First-principles data

hydroxylated (-111) surface of monoclinic HfO2 with 2.3 terminal and 2.3 bridging OH groups per nm², surface O atom (bonded to Hf, and to Hf of the adsorbate; accepting an H bond from O; level with the adsorbate-free surface's top heavy atom) beside the adsorbed product of the step O-Hf(C5H5)(NMe2)2* + O3 → O-Hf(C5H5)(NMe2)(NMeCH2-OOOH)* (earlier: HfCp(NMe2)3 binds at O-H and loses NMe2 as HNMe2), areal coverage of 0.76 per square nanometer
functional: HSE06 ΔSCF on r²SCAN+rVV10 geometries
remark: its lab check passed, but had no case like this; the product may have lower forms
E_B(O 1s) (adsorbate-free surface E_vac = 0, calibrated to one experimental line): 534.70 eV
O 1s binding energy shift relative to the substrate peak: -0.50 eV

amorphous Al2O3 with 7.2 OH groups/nm², O atom (bonded to O and Al of the surface) of reacted atomic O (turned into HO2 (with OH from the slab, on Al)), areal coverage of 0.90 per square nanometer
functional: PBEsol ΔSCF on r²SCAN+rVV10 geometries
remark: one small patch, and a learned potential made the glass; the surface is metastable, as it has a lower form; other products may be lower; less sure, as electrons probably drifted into a level that the hole pulls down
E_B(O 1s) (adsorbate-free surface E_vac = 0, calibrated to one experimental line): 537.40 eV
O 1s binding energy shift relative to the substrate peak: 1.36 eV

(101) face of alpha-cristobalite SiO2 carrying 4.9 hydroxyls per square nanometre as single silanols, surface O atom (bonded to Si, and to Zr of the adsorbate; 0.4 Å below the adsorbate-free surface's top heavy atom) beside the adsorbed product of the step Zr-O-H* + HfCl4 → Zr-O-HfCl3* + HCl (earlier: ZrCl4 binds at O-H and loses Cl as HCl, then H2O replaces the grafted group's Cl with OH, releasing HCl (three times)), areal coverage of 0.61 per square nanometer
functional: HSE06 ΔSCF on r²SCAN+rVV10 geometries
remark: its lab check passed, but had no case like this; the product may have lower forms
E_B(O 1s) (adsorbate-free surface E_vac = 0, calibrated to one experimental line): 537.28 eV
O 1s binding energy shift relative to the substrate peak: -0.68 eV